Calculated properties

LDA gives a Bi$_\text{S}$ center in WS$_2$ (P6$_3$/mmc) (1 in every 16 substituted) (remark: doubtful: it includes the strain energy of another functional's geometry) a substitution energy E$_{sub}$ of 3.1 eV. GGA-PBE gives a neutral B interstitial in ZrN (P63/mmc) (36-atom cell) a DOS within ~0.4 eV of E$_F$ of 0.273 states/eV per atom. rev-vdW-DF2 gives a neutral V$_\text{Si}$ center (site 2 of 4) in ordered Zr$_{0.5}$Ti$_{0.5}$Si$_2$ (Amm2) (30-atom simulation cell) a DOS within ~0.4 eV of E$_F$ of 0.301 states/eV per atom. rVV10 gives a Zr$_\text{Ti}$ center (next to 3 S and 3 Se) in TiSnS$_3$Se (P3m1) (1 in every 6 substituted) a substitution energy E$_{sub}$ of -0.8 eV. MS2 predicts that an In$_\text{Si}$ center in TiVSiGe (Pmm2) (doped with 25% indium) has a DOS within ~0.4 eV of E$_F$ of 0.701 states/eV per atom. GGA-PBE gives a 2D sheet of SnPtSSe$_3$ (Pm) (1 layer thick) (remark: doubtful: it includes the strain energy of another functional's geometry) a formation enthalpy of -0.4 eV per atom. GGA-PBE gives CaGaAl$_2$As (P3m1) a unit-cell edge length a of 4.229 Å, a cell parameter along the c axis of 7.240 Å, a crystal density of 3.534 g/cm3, an average nearest-neighbor distance of 2.655 Å and a minimum distance between any two atoms of 2.537 Å. GGA-PBEsol predicts that a neutral Ge interstitial in TiGeCSi (P3m1) (36-atom cell) has a DOS within ~0.4 eV of E$_F$ of 0.218 states/eV per atom. PBE+D3(BJ) predicts that the (11-20) surface of Zn2SSe (R3m) (7.8 Å film) has an ionisation energy of 5.8 eV. GGA-PBEsol gives a (100) slab of ordered TaAs$_{0.5}$P$_{0.5}$ (Imm2) (6.7 Å thick film) a vacuum work function of 4.8 eV. r²SCAN predicts that a neutral Se vacancy (site 5 of 6) in HfTaSe3Te (Pm) (24-atom cell) has a DOS within ~0.4 eV of E$_F$ of 0.353 states/eV per atom. PET-MAD-S 1.6 (machine-learned potential) predicts that a 2D sheet of Pb$_2$Sn$_2$S$_3$O (remark: doubtful: the cell and its end members may not have kept one structure) has a mixing energy relative to isostructural PbSnO$_2$ and PbSnS$_2$ sheets of 86.81 meV/atom. LDA gives a neutral V$_\text{Ti}$ center in ordered Zr$_{0.75}$Ti$_{0.25}$C (Pm-3m) (32-atom simulation cell) a DOS within ~0.4 eV of E$_F$ of 0.291 states/eV per atom. GGA-PBEsol gives a (111) slab of β-Mg$_2$Si (11.0 Å thick film) a CBM depth below vacuum of 2.9 eV. LDA gives a Cd$_\text{Al}$ center in YAlO$_3$ (R-3c) (1 in every 8 substituted) a net spin magnetic moment per cell of 0.999 Bohr magnetons and a maximum local spin moment of 0.095 Bohr magnetons. r2SCAN+D3(BJ) gives a (0001) slab of rhombohedral Sb (14.7 Å thick film) (remark: doubtful) a vacuum work function of 4.3 eV. As measured, Sb (R-3m) has a work function of 4.7 eV.